First-principles data

crystal  space group  system  theory  remark  result
(100) GaRb₄I₅ surface  I4, tetragonal  5.6 Å film  HSE  -  ionization energy 5.54 eV
CoNi2Cu3Al6  Cmmm  Fe substituting for Ni, 1 in 4  GGA-PBEsol  doubtful  net spin moment of the cell 1.176 μB; largest spin moment on one atom 0.840 μB
Al₂Ga₅As₃Sb₄  Imm2, orthorhombic  -  HSE  -  calculated widest gap near the Fermi level 0.690 eV; calculated gap between filled and empty levels 0.690 eV
CoPdP  P4/nmm  (100) surface, 7.1 Å film  TM  doubtful: it includes the strain energy of another functional's geometry  surface energy 2.10 J/m2
(100) Ru₂ZrSi₂ surface  I4/mmm, tetragonal  8.1 Å film  HSE  doubtful: it includes the strain energy of another functional's geometry  surface energy 2.70 J/m2
Zr4RuRh  P4/mmm  (101) surface, 12.5 Å film  PET-OMAD-S (machine-learned potential)  -  surface energy 1.97 J/m2
(001) MnCr₅Ta₆ surface  Immm, orthorhombic  6.5 Å film  rMS-RPBEl  -  calculated band gap 0.00 eV
MAX-phase InZr₂N  -  Al dopant on an In site (Al_In), 1 in 8  r2SCAN+SOC  -  substitution energy 0.17 eV
(100) Cu₂AuSiS₄ surface  I4̄2m, tetragonal  13.4 Å film  MACE-MPA-0 (machine-learned potential)  -  surface energy 0.35 J/m2
HfSeH2  R-3m  neutral H vacancy (10-fold site), 32-atom cell, from the pure elements  HSE06+D3(BJ)  doubtful: it includes the strain energy of another functional's geometry  defect formation energy 0.90 eV
Al₄Pt₂RhRu  P4mm, tetragonal  neutral vacant Al site (Va_Al) (next to 6 Al, 4 Pt and 4 Ru), 32-atom cell  r²SCAN  -  density of states within about 0.4 eV of the Fermi level 0.325 states/eV per atom
(001) BiSc₂O surface  P4/nmm, tetragonal  8.3 Å film  HSE  doubtful: it includes the strain energy of another functional's geometry  surface energy 0.54 J/m2